According to the study of a defect (r2SCAN, against HSE06's band edges), a potassium vacancy in KZnP (P6₃/mmc, no. 194) has a defect's formation energy in mid-gap, under the growth that favours it of 0.37 eV.

According to the study of a defect (r2SCAN, against HSE06's band edges, with one trapped carrier's self-interaction removed), an antimony-for-tellurium substitution in ordered ZnTe₀.₈Se₀.₂ (P2₁, no. 4) has a defect's formation energy in mid-gap, under the growth that favours it of 0.19 eV.

At the the study of a defect (r2SCAN+rVV10, against HSE06's band edges) level, hydrogen in an interstitial position in Be₂SnSiAs₄ (P222₁, no. 17) shows a defect's formation energy in mid-gap, under the growth that favours it of 1.87 eV.

According to the study of a defect (r2SCAN, against HSE06's band edges), a nickel-for-copper substitution in RbCu₃Te₂ (P3̄m1, no. 164) has a defect's formation energy in mid-gap, under the growth that favours it of 0.68 eV.

According to the study of a defect (r2SCAN, against HSE06's band edges), fluorine in an interstitial position in double perovskite Sr₂AlTaO₆ has a defect's formation energy in mid-gap, under the growth that favours it of 3.16 eV and a mid-gap cost of interstitial F from its element of -0.21 eV.

According to the study of a defect (r2SCAN, against HSE06's band edges), nickel in an interstitial position in Sb₂O₃ (P2₁/c, no. 14) has a defect's formation energy in mid-gap, under the growth that favours it of 1.68 eV and a mid-gap cost of interstitial Ni from its element of 1.32 eV.

According to the study of a defect (r2SCAN, against HSE06's band edges), a nitrogen-for-oxygen substitution in Zr₂O₃Se (P2₁, no. 4) has a defect's formation energy in mid-gap, under the growth that favours it of 0.74 eV.

At the the study of a defect (r2SCAN+rVV10, against HSE06's band edges, with one trapped carrier's self-interaction removed) level, a cadmium-for-indium substitution in BeIn₂S₄ (Pc, no. 7) shows a defect's formation energy in mid-gap, under the growth that favours it of 0.67 eV.

According to the study of a defect (r2SCAN, against HSE06's band edges), O vacancy in Hf3SnO8 (C2/c) has a defect's formation energy in mid-gap, under the growth that favours it of 1.95 eV.

According to the study of a defect (r2SCAN, against HSE06's band edges), a potassium-for-barium substitution in Ba₂InPaO₆ (R3̄, no. 148) has a defect's formation energy in mid-gap, under the growth that favours it of -0.71 eV.

At the the study of a defect (r2SCAN, against HSE06's band edges, with one trapped carrier's self-interaction removed) level, a sodium-for-calcium substitution in ordered CaSe₀.₅S₀.₅ (P6̄m2, no. 187) shows a defect's formation energy in mid-gap, under the growth that favours it of -0.75 eV.

At the the study of a defect (r2SCAN+rVV10, against HSE06's band edges) level, hydrogen in an interstitial position in CuAu-I-type GaSb₀.₅As₀.₅ shows a defect's formation energy in mid-gap, under the growth that favours it of 1.86 eV.

At the the study of a defect (r2SCAN, against HSE06's band edges) level, interstitial F in BeSiN2 (Pna21) shows a defect's formation energy in mid-gap, under the growth that favours it of 6.43 eV and a mid-gap cost of interstitial F from its element of 2.13 eV.

At the the study of a defect (r2SCAN, against HSE06's band edges) level, hydrogen in an interstitial position in BeSi₃O₇ (Aem2, no. 39) shows a defect's formation energy in mid-gap, under the growth that favours it of 1.67 eV.

According to the study of a defect (r2SCAN+rVV10, against HSE06's band edges), hydrogen in an interstitial position in NbSe₂S₂ (C2/m, no. 12) has a defect's formation energy in mid-gap, under the growth that favours it of 0.51 eV.

According to the study of a defect (r2SCAN+rVV10, against HSE06's band edges), hydrogen in an interstitial position in ordered Mg₀.₂₅Hg₀.₇₅Te (P4̄3m, no. 215) has a defect's formation energy in mid-gap, under the growth that favours it of 1.43 eV.

At the the study of a defect (r2SCAN, against HSE06's band edges) level, hydrogen in an interstitial position in ZnBe₄Te₅ (Cmc2₁, no. 36) shows a defect's formation energy in mid-gap, under the growth that favours it of 1.53 eV.

According to the study of a defect (r2SCAN, against HSE06's band edges), hydrogen in an interstitial position in ordered BeTe₀.₅Se₀.₅ (R3m, no. 160) has a defect's formation energy in mid-gap, under the growth that favours it of 1.51 eV.

According to the study of a defect (r2SCAN+rVV10, against HSE06's band edges, with one trapped carrier's self-interaction removed), an antimony-for-tellurium substitution in ordered Cd₀.₂₅Zn₀.₇₅Te (P4̄3m, no. 215) has a defect's formation energy in mid-gap, under the growth that favours it of 0.33 eV.

At the the study of a defect (r2SCAN+rVV10, against HSE06's band edges) level, a silicon-for-phosphorus substitution in CuPS₃ (P4₂/mnm, no. 136) shows a defect's formation energy in mid-gap, under the growth that favours it of 0.12 eV.

According to the study of a defect (r2SCAN, against HSE06's band edges), hydrogen in an interstitial position in CdBe₄Te₅ (I4̄, no. 82) has a defect's formation energy in mid-gap, under the growth that favours it of 1.64 eV.

According to the study of a defect (r2SCAN, against HSE06's band edges, with one trapped carrier's self-interaction removed), Li on Mg's site in Mg3N2 (Ia-3) has a defect's formation energy in mid-gap, under the growth that favours it of 1.43 eV.

According to the study of a defect (r2SCAN, against HSE06's band edges), P on S's site in SrCuZnGaS4 (I-4) has a defect's formation energy in mid-gap, under the growth that favours it of 1.33 eV.

According to the study of a defect (r2SCAN+rVV10, against HSE06's band edges), interstitial H in Mg5Bi2Te2 (I-42d) has a defect's formation energy in mid-gap, under the growth that favours it of 1.27 eV.

At the the study of a defect (r2SCAN, against HSE06's band edges, with one trapped carrier's self-interaction removed) level, Cl on O's site in YAlHf2O7 (Cmcm) shows a defect's formation energy in mid-gap, under the growth that favours it of 0.83 eV.

According to the study of a defect (r2SCAN, against HSE06's band edges), a boron-for-silicon substitution in ZnBeSi₂N₄ (I4̄, no. 82) has a defect's formation energy in mid-gap, under the growth that favours it of 2.10 eV.

At the the study of a defect (r2SCAN+rVV10, against HSE06's band edges) level, hydrogen in an interstitial position in CdSeS (P2₁3, no. 198) shows a defect's formation energy in mid-gap, under the growth that favours it of 0.95 eV.

At the the study of a defect (r2SCAN, against HSE06's band edges) level, an aluminum-for-hafnium substitution in PaHf₂O₂N₃ (Cmcm, no. 63) shows a defect's formation energy in mid-gap, under the growth that favours it of 2.86 eV.

At the the study of a defect (r2SCAN, against HSE06's band edges) level, hydrogen in an interstitial position in Sr₆CaAl₄O₁₂Te (P4/mmm, no. 123) shows a defect's formation energy in mid-gap, under the growth that favours it of -0.05 eV.

At the the study of a defect (r2SCAN, against HSE06's band edges) level, hydrogen in an interstitial position in AgCuBeSiTe₄ (I4̄, no. 82) shows a defect's formation energy in mid-gap, under the growth that favours it of 1.62 eV.

At the the study of a defect (r2SCAN+rVV10, against HSE06's band edges) level, a zinc-for-gallium substitution in AgGaTeSe (I2₁2₁2₁, no. 24) shows a defect's formation energy in mid-gap, under the growth that favours it of 0.59 eV.

At the the study of a defect (r2SCAN, against HSE06's band edges) level, hydrogen in an interstitial position in Li₂Cu₂SiTe₄ (Pnma, no. 62) shows a defect's formation energy in mid-gap, under the growth that favours it of 1.38 eV.